Calculated properties

According to r2SCAN+rVV10, La₆As₂Te₃Se [C2/m] has a formation energy of -2.0 eV per atom.
At the r2SCAN+rVV10 level, silver bismuth sulfide(101) [P4/mmm] (remark: perhaps lowered by a distortion) shows a surface energy of 0.5 J/m².
At the DFT-r2SCAN level, Zr₅Ta₄C₅N₄(011̄5) [R3̄m] shows a surface energy of 2.3 J/m².
According to DFT-r2SCAN, iron(III) tellurite [Pnma] has a lead of parallel spins over the best other order of -103 meV per magnetic atom.